Computed values

DFT-r2SCAN gives a Ga atom (bonded to 4 O; 2.43 Å from the defect) at interstitial H (charge -1; as a hydroxyl; nearest metals Ga at 2.4 Å, Ga at 2.4 Å, In at 2.6 Å, In at 2.7 Å and In at 2.9 Å) in a-InGaZnO$_{4}$ obtained at a quenching rate of 3 K ps⁻¹ (remark: not checked against measurements; a learned potential made the glass; metals trap two of the electrons, and in HSE06 such forms are almost never as stable as charge +1; without the cell's charged background, about 0.2 eV higher per unit of positive charge; with the core hole its sign may differ) an initial-state chemical shift of the Ga 1s binding energy from its mean in the defect-free film of -0.10 eV and a ΔE$_{B}$(Ga 1s, initial state) with respect to the same site in the defect-free cell of 0.02 eV.